Within DFT (PBEsol), a (0 1 0)-oriented In<sub>4</sub>GaP<sub>4</sub>As surface (space group Imm2) (8.2 Å film) is found to have a surface energy γ of 0.66 J/m2.
Within DFT (PBEsol), a (11-20)-oriented NiCu<sub>3</sub> surface (space group P-6m2) (6.2 Å film) is found to have a surface energy γ of 2.14 J/m2.
Within DFT (PBEsol), a (1 0 0)-oriented perovskite NaCoF<sub>3</sub> surface (8.4 Å film) (remark: not the ground state) is found to have a surface energy γ of 0.52 J/m2.
Within hybrid DFT (HSE06), a (0 1 0)-oriented YbH<sub>2</sub>O<sub>2</sub>Cl surface (space group P2<sub>1</sub>/m) (7.0 Å film) (remark: doubtful: it includes the strain energy of another functional's geometry) is found to have a surface energy γ of 0.45 J/m2.